[PBEsol on HSE06 geometries] silicon, Au_Si-Te_Si complex, charge +1, spin 1, about C3v symmetry, nucleus: Si with 4 Si at 2.34 to 2.36 Å, 5.79 Å from the atom with the most spin, mean of 3 alike (remark: the ground state is unsure; the isotropic part lacks core polarization): A_iso(²⁹Si) = -5.32 MHz, anisotropic HF interaction constant b for ²⁹Si (defined by A∥ = a + 2b) = -1.51 MHz